DFT results

r²SCAN predicts that Be2Al2O5 (space group No. 17) has an E_form of -2.75 eV/atom.
r²SCAN+rVV10 gives RhO2 (space group No. 87) a cell volume per atom of 12.8 Å3/atom.
r²SCAN gives LaIrSb3 (space group No. 57) a net magnetic moment μ of 0.00 μ_B/atom.
r²SCAN+U gives AgCuRh2O4 (space group No. 166) a highest Γ-point phonon frequency without LO–TO splitting of 693 cm-1, a fraction of the total IR intensity in the strongest line of 77 %, an IR intensity of the strongest mode of 2460 km/mol per formula unit, a summed intensity of all IR-active modes per unit volume of 32.41 km/mol per Å³ and a frequency of the most intense IR-active mode of 562 cm-1.
r²SCAN predicts that Ba2InUS6 (space group No. 14) has a bulk elastic modulus of 46 GPa.
HSE gives SiN2S3O14 (space group No. 150) a calculated band gap of 2.87 eV.
Boltzmann equation in the hybrid HSE06 gives CuAu-I ordered In0.5Ga0.5As (temperature: 300) a directionally averaged HSE06 κL at 300 K of 22.2 W/(m·K), a lattice thermal conductivity along the least conductive direction at 300 K (BTE, HSE06) of 19.90 W/(m·K), a max-to-min anisotropy ratio of the phonon thermal conductivity at 300 K from HSE06 BTE calculations of 1.17, a mean relative phonon linewidth at 300 K (BTE, HSE06) of 0.78 % and a κC/(κP + κC) at 300 K (phonon BTE, HSE06) of 0.22 %. In the lab, In0.5Ga0.5As (alloy, F-43m) shows a thermal conductivity of 0.05 W/(cm K) (polycrystal, lattice part, minimum of the alloy series).
r²SCAN gives Na3B7O12 (space group No. 219) an E_form of -2.51 eV/atom.
r²SCAN+rVV10 predicts that K2TlP7 (space group No. 9) has a net magnetic moment μ of 0.00 μ_B/atom.
r²SCAN gives Zr3B4S (space group No. 194) an E_form of -1.23 eV/atom.
r²SCAN predicts that ordered CuGa0.6Al0.4Se1.8S0.2 (space group No. 5) has a calculated density of 5.14 g cm⁻³, an energy above the lowest-energy combination of other phases of 8 meV atom⁻¹ and a cohesive energy (E_coh) of 3.71 eV/atom.
r²SCAN with the gap of HSE06, with independent particles gives AgGaP2Se6 (space group No. 163) a maximum principal long-wavelength index of refraction of 3.13 and an oscillator energy in the single-oscillator model of refractive index dispersion of 4.3 eV.
HSE gives TlHfO(AsO4) (space group Pna21) a calculated min. direct gap of 5.18 eV.
r²SCAN+rVV10 predicts that NaMgBr3 (space group No. 148) has a calculated density of 3.56 g cm⁻³, an energy above the lowest-energy combination of other phases of 23 meV atom⁻¹ and a cohesive energy (E_coh) of 3.20 eV/atom.
PBE0 predicts that TlEr2TaW2O12 (space group No. 15) (remark: 4f moments left out) has a net magnetic moment μ of 0.00 μ_B/atom.
r²SCAN gives Lu6IrO12 (space group R-3) a cell volume per atom of 12.7 Å3/atom.
r²SCAN+rVV10 predicts that Sc2TcCo (space group No. 225) has a shear modulus μ of 52 GPa and a Young's modulus of 136 GPa.
r²SCAN with the gap of HSE06, with independent particles gives Ba3Pb3TiNb4O18 (space group No. 160) a highest principal refractive index n_max (450 nm) of 2.51.
r²SCAN predicts that Ba2TlBi2 (space group Immm) has an E_form of -0.84 eV/atom.
r²SCAN predicts that Na3BiSe3 (space group No. 198) has an E_form of -1.00 eV/atom.
HSE gives ordered HgTa0.5Nb0.5O3 (space group No. 1) a calculated min. direct gap of 4.17 eV, a calculated E_gap with SO coupling of 3.77 eV, a calculated density of 7.06 g cm⁻³ and an energy above the lowest-energy combination of other phases of 10 meV atom⁻¹.
r²SCAN gives a (001) slab of MgThSe3 (space group No. 63) a surface energy σ of 0.64 J/m^2.
r²SCAN+rVV10 gives (NO)(CO2)(BF4) (space group No. 2) an E_form of -1.84 eV/atom.
r²SCAN, from the optical spectrum gives Sc2PdAu3 (space group No. 99) a plasma frequency of the conduction electrons of 4.34 eV.